DFT results

bare C54-TiSi2(001), surface Ti atom (bonded to 8 Si, and to Cl of the adsorbate; 0.1 Å above the adsorbate-free surface's top heavy atom; one of 3 alike) beside intact adsorbed BCl3, coverage 0.64 per nm² by r2SCAN on r2SCAN+rVV10 geometries (remark: the thin slab distorts; the surface is metastable, as it has a lower form) => Bader charge of Ti (ground state) 1.30 e, Bader charge of Ti (with the core hole, counting its charge) 0.90 e
clean (100) surface of TiN, surface Ti atom (bonded to 5 N, and to S of the adsorbate; 0.1 Å below the adsorbate-free surface's top heavy atom) beside intact adsorbed thiophene, coverage 0.86 per nm² by r2SCAN on r2SCAN+rVV10 geometries => Bader charge of Ti (ground state) 1.85 e, Bader charge of Ti (with the core hole, counting its charge) 1.47 e
anatase TiO2 (I41/amd, No. 141), F replacing O next to N replacing O (F(O)–N(O)), charge 0, atom: Ti with 4 O at 1.82 to 2.09 Å, 1 N at 1.91 Å and 1 F at 2.08 Å, 1.9 Å from the defect by r²SCAN => Bader charge of Ti (ground state) 2.25 e, change in the Bader charge of Ti (from the perfect crystal) -0.08 e